First-principles data

formula & symmetry & case & method & remark & result \\
\hline
aqueous cleavage of the Sn-O bond of Sn(OH)3-OSn(OH)3 (a cluster model of SnO2) by oxalic acid & - & 3 further explicit waters, etchant at 1 mol/L, a path on which the metal first binds the new group & ωB97M-V/SMD//B3LYP-D4 & this method missed its lab check; rough, as its top isn't a saddle; the metal has fewer neighbors than in many solids, so may react far more easily than its film; the metal may hold too few waters; ωB97M-V's barriers on metals are below measured ones; forms with a further bridge, which can be much lower, were left out & gas-phase electronic contribution to the activation free energy at 25 °C 3.2 kJ/mol; solvation contribution to the Gibbs free energy of activation (implicit solvent, 25 °C) 50.4 kJ/mol; ZPE contribution to ΔG‡ at 25 °C 0.1 kJ/mol; ΔH‡_thermal (25 °C, excl. ZPE) -1.2 kJ/mol; contribution of the entropy of activation to ΔG‡ at 25 °C (−TΔS‡) 2.4 kJ/mol \\
amorphous In-Zn oxide (In:Zn = 1:1) & - & Zn atom (bonded to 4 O at 1.95 to 2.03 Å), defect-free, quenched sample 1 & HSE06 on r²SCAN geometries & such values missed their lab check; a learned potential made the glass & nuclear quadrupole coupling constant C_Q of ⁶⁷Zn -11.0 MHz \\
gaseous Ga(NMe2)2(OH) & - & - & PBE0-D3(BJ) & - & electric dipole moment 1.76 D; ε$_{HOMO}$ -5.92 eV; theoretical energy difference between the LUMO and the HOMO 5.45 eV; zero-point vibrational energy 465.8 kJ/mol; standard-state entropy at 298 K 462 J/(mol K); harmonic frequency of the mode with the highest IR intensity 2972 cm-1 \\
a shorted capacitor of polar (Pca21) Hf0.5Zr0.5O2 (001) between W(110) electrodes & - & 8 cation planes thick, ordered alloy, bcc W strained to fit the film, abrupt single-domain model, polarization counted from cubic fluorite, with 1/2 O removed and 1/2 N added for each outermost cation at its top interface, polarized toward the top interface & PBEsol on r²SCAN+rVV10 geometries & not checked against measurements & top-interface n-type SBH change from its stoichiometric value -0.60 eV \\
gaseous Si(O)H⁻ & - & singlet, anion of: hydridooxosilicon & ωB97X-D3(BJ) & - & Hirshfeld charge q(Si) -0.19 e; Hirshfeld charge q(O) -0.61 e; Hirshfeld charge q(H) -0.21 e \\
non-crystalline In–Ga–Zn oxide with [In]:[Ga]:[Zn] = 4:2:3 & - & In atom (bonded to 6 O; 3.86 Å from the defect) at interstitial H (charge -1; as a hydroxyl; nearest metals Zn at 2.3 Å, Ga at 2.5 Å, Zn at 2.6 Å, In at 2.8 Å and Zn at 2.9 Å) & HSE06 on r²SCAN geometries & such values missed their lab check, which had only other elements; a learned potential made the glass; it may ionize in a larger cell; metals trap two of the electrons, and in HSE06 such forms are almost never as stable as charge +1; includes a lasting rearrangement of the glass & ¹¹⁵In NQCC (C_Q) -182 MHz \\
methylated a-SiO$_{2}$ slab modeling SiOCH, bearing 2.8 Si-CH$_{3}$ groups and 1.4 OH groups per nm² & - & H2O adsorbed on a full inhibitor layer of butylphosphonic acid (bound by BuPO3H2 + OH* → PC4H10O3* + H2O; 0.7 per nm²), 1.45 nm² cell, gas at 10 Pa & transition-state theory on r²SCAN+rVV10 & this method missed its lab check on layers' densities and losses; one patch of a glass that a learned potential made; the slab may have a lower form & base-10 logarithm of the equilibrium fractional coverage of the intact adsorbate at 250 °C, without reactions -6.7 \\
surface step CH$_{2}$CH* + O* → CH$_{2}$C* + OH* on the (111) face of molybdenum & - & - & optB88-vdW//rev-vdW-DF2 & the same calculation in rev-vdW-DF2 missed its lab check & barrier height from the separately adsorbed reactants 0.94 eV \\
gaseous GaH3(py) & - & name: trihydrido(pyridine)gallium & binary-encounter-Bethe (BEB) theory on Hartree-Fock orbitals with an ωB97M-V threshold & not checked against measurements & Maxwellian electron-impact ionization rate coefficient at T$_{e}$ = 2 eV 4.6e-16 m³/s; Maxwellian electron-impact ionization rate coefficient at T$_{e}$ = 3 eV 3.5e-15 m³/s; Maxwellian electron-impact ionization rate coefficient at T$_{e}$ = 5 eV 2.2e-14 m³/s; Maxwellian electron-impact ionization rate coefficient at T$_{e}$ = 10 eV 1.1e-13 m³/s \\
breaking of the Si-N bond by NH$_{2}$O⁻(aq) in SiN_x modeled as the cluster Si(NHSiH$_{3}$)$_{2}$F-NHSiH$_{3}$ & - & 3 further explicit waters, etchant at 1 mol/L, associative path & ωB97M-V/SMD//B3LYP-D4 & this method missed its lab check; ωB97M-V's Si-N barriers are far below those from measured etch rates & activation free energy at 25 °C (largest rise from the reactants or any earlier minimum) 59.7 kJ/mol; log10 of the Eyring rate constant per bond (s⁻¹) at 25 °C and 1 M etchant 2.3; Eyring log(k$_{2}$/M⁻¹ s⁻¹) per bond at 25 °C and infinite dilution 7.0 \\
one H2O molecule on free-standing monolayer h-BN with a triangular nine-atom hole (six B and three N) whose 9 rim atoms each carry one H & - & - & HSE06-D3(BJ) on r²SCAN+rVV10 geometries & r2SCAN+rVV10 missed its lab check on the few such cases measured & adsorption energy (in its physisorption well on the way in, negative if bound) -0.500 eV; E(in-pore minimum) − E(sheet) − E(free gas) -0.49 eV; adsorption energy (in its physisorption well on the way out, negative if bound) -0.400 eV \\
N on O's site in amorphous In-Ga-Zn oxide (In:Ga:Zn = 1:1:2) & - & - & r2SCAN & a learned potential made the glass; not checked against measurements, and a related check on crystals missed & standard deviation among sites of the thermodynamic charge transition level (+1/-1) 0.32 eV; standard deviation over sites of the (+1/-1) transition level above the valence band maximum 0.31 eV \\
bare amorphous HfO2 & - & etch step *HfBr + HBr(g) → *HfBr-Br + H (on 1 O) (HBr splitting its H-Br bond; once the site has reacted with 1 HBr), 1.19 nm² cell & HSE06-D3(BJ)//r²SCAN+rVV10 & not checked against measurements; one patch of a glass that a learned potential made & E$_{ads}$ of the reactant prior to reaction (more negative = stronger binding) -0.75 eV \\
the N-terminated rock-salt TaN(111) / CsCl-type NiAl(110) junction & - & listed from the bottom up, matched at 11:8 surface cells, strained by up to 1.8%, each crystal's close-packed rows turned from the last one's by 8° & RPBE & the same calculation in r2SCAN missed its lab check; an idealized interface & work of adhesion of NiAl on TaN 0.68 J/m^2 \\
In$_{2}$O$_{3}$ (bulk) & Ia-3 & etch reaction 1/2 In2O3(s) + 3 HCl(g) + THF(g) → InCl3(THF)(g) + 1.5 H2O(g) & HSE06-D3(BJ)//r²SCAN+rVV10 & only r2SCAN+rVV10 has a lab check's verdict; the last uptake includes an O atom's return to its site & overall ΔE per removed atom -1.40 eV \\
a-HfO$_{2}$/a-InGa$_{3}$Zn$_{2}$O$_{8}$ stack & - & Zn atom (bonded to 4 O at 1.89 to 2.12 Å; 6.2 Å into the amorphous InGa3Zn2O8 from the interface) in a stack & HSE06 & one small model of the interface & ground-state intrinsic atomic orbital charge q$_{IAO}$ of Zn 1.54 e \\
gaseous CF3CH2 & - & name: 2,2,2-trifluoroethyl radical & ωB97M-V//ωB97X-D3(BJ) & - & adiabatic EA 1.49 eV \\
non-crystalline In–Ga–Zn oxide with [In]:[Ga]:[Zn] = 1:1:4 & - & O atom (bonded to 1 In, 1 Ga and 1 Zn at 1.81 to 2.34 Å), defect-free, quenched sample 4 & r2SCAN & such values missed their lab check; a learned potential made the glass & ¹⁷O C_Q 4.77 MHz; quadrupole asymmetry parameter η 0.75 \\
a-InGaZnO$_{4}$ (low density, 4.75 g/cc) & - & O atom (bonded to 1 In and 3 Zn; 3.79 Å from the defect) at an O vacancy holding two H (charge 0; as two H on metals; the missing O was bonded to 2 In and 1 Zn; nearest metals In at 2.1 Å, In at 2.5 Å, Zn at 2.5 Å, Zn at 2.6 Å and Zn at 3.7 Å) & LAK on r²SCAN geometries & such values missed their lab check; a learned potential made the glass & ¹⁷O C_Q 0.48 MHz \\
hydroxylated (010) face of beta-Ga$_{2}$O$_{3}$ bearing 5.8 terminal and 5.8 bridging OH groups per square nanometer & - & Cl atom (in Cl3Hf; bonded to Hf; one of 2 alike) of the adsorbed product of the step O-H* + HfCl4 → O-HfCl3* + HCl, coverage 0.73 per nm² & r²SCAN on r²SCAN+rVV10 geometries & the product may have lower forms & ground-state partial charge on Cl from Bader analysis -0.66 e; net Bader charge of the core-ionized chlorine atom, core-hole charge included 0.09 e; core-hole-induced increase in the adsorbate's Bader electron count (overestimates CT) 0.20 \\
niobium nitride (Nb$_{4}$N$_{5}$) & I4/m & r2SCAN structure & LAK & - & ρ₀λ product along a (constant mean free path approximation) 36.5 ×10⁻¹⁶ Ω m²; resistivity–mean free path product for transport along c, constant-λ approximation 7.15 ×10⁻¹⁶ Ω m²; constant-mean-free-path ρλ (harmonic mean over the three principal axes) 15.4 ×10⁻¹⁶ Ω m² \\
indium zinc oxide (amorphous, 1 In per 2 Zn) & - & Zn atom (bonded to 4 O; 3.48 Å from the defect) at an O vacancy (charge 0; the missing O was bonded to 2 In and 2 Zn; nearest metals In at 2.0 Å, Zn at 2.0 Å, Zn at 2.1 Å, In at 2.4 Å and Zn at 3.4 Å) & r2SCAN & such values missed their lab check; a learned potential made the glass; it may ionize in a larger cell & nuclear quadrupole coupling constant C_Q of ⁶⁷Zn 22.2 MHz; quadrupole asymmetry parameter η 0.58 \\
Ru(0001), with a quarter layer of O in hcp hollows (2×2) & - & surface Ru atom (bonded to O and 9 Ru, and to N of the adsorbate; 0.9 Å below the adsorbate-free surface's top heavy atom) beside intact adsorbed HfCp(NMe2)3, coverage 0.99 per nm² & RPBE ΔSCF on r²SCAN+rVV10 geometries & its lab check passed, but had no case like this & Ru 3d5/2 core-level binding energy (CLBE, Fermi-level reference, aligned to one measured peak) 280.12 eV; Ru 3d5/2 core-level shift with respect to the substrate line 0.13 eV \\
Ta$_{3}$N$_{5}$ glass & - & over 5 cells of 112 atoms & PBE0-D3(BJ) on r²SCAN+rVV10 geometries & a learned potential made the glass & theoretical median band gap E$_{g}$ at Γ (band tails included) 3.00 eV \\
wurtzite GaN with 33.3% Zn and 16.7% Nb on the cation sublattice & - & stress-free, one quasi-random Ga24Zn16Nb8N48 cell & HSE06 & not checked against measurements & electromechanical coupling coefficient k_t² 4.2 % \\
2H-MoS2 & P63/mmc & interstitial H, with the pure elements as reservoirs & r²SCAN+rVV10 with HSE06 band edges & not checked against measurements & formation energy with the Fermi level at midgap 1.30 eV; defect charge state q (E$_{F}$ at midgap) 1 e \\
gaseous BrF & - & name: bromine monofluoride & ωB97X-D3(BJ) & - & bromine–fluorine distance 1.756 Å \\
splitting of VF(g) into atomic vanadium and atomic fluorine & - & - & r²SCAN-D4//ωB97X-D3(BJ) & not checked against measurements; a ground state's spin is unsure & 0 K bond dissociation energy 6.23 eV \\
Ir single atom + V_Se(top) in free-standing 1T-HfSe$_{2}$ monolayer & - & at the transition state for passing through & r²SCAN+rVV10 & - & vertical displacement from the sheet midplane, upward positive 0.18 Å; q$_{Bader}$(Ir) -0.95 e; Hirshfeld magnetic moment of Ir 0.57 μ_B; net spin moment 1 μ_B; nearest-neighbour Ir–Hf distance 2.48 Å; nearest-neighbour Ir–Se distance 2.59 Å \\
niobium selenide (Nb$_{3}$Se$_{4}$) & P6$_{3}$/m & r2SCAN structure & LAK & - & average Fermi velocity 2.92 ×10⁵ m/s \\
iridium silicide (IrSi) & Pnma & free-standing 0.83 nm thick (100) film, 9 atomic layers, both faces Si-terminated and cut 1.00 Å above the next Ir layer, 300 K, current along [010] & PBEsol + non-self-consistent spin-orbit coupling on rescaled r²SCAN geometries & not checked against measurements & Sharvin conductance per unit width with E$_{F}$ shifted by -0.2 eV 5.13 G₀/nm; Sharvin conductance per unit width with E$_{F}$ shifted by -0.1 eV 4.81 G₀/nm; Sharvin conductance per unit width with E$_{F}$ shifted by +0.1 eV 4.95 G₀/nm; Sharvin conductance per unit width with E$_{F}$ shifted by +0.2 eV 6.00 G₀/nm \\
tetragonal (P42/nmc) ZrO2 with Gd on 6.25% of the cation sites and Ta on 6.25% of the cation sites & - & stress-free, one quasi-random Zr28Gd2Ta2O64 cell & r²SCAN+rVV10 & - & mean BEC of Gd 4.09 e; mean BEC of Zr 5.45 e; mean BEC of Ta 6.16 e; mean BEC of O -2.71 e \\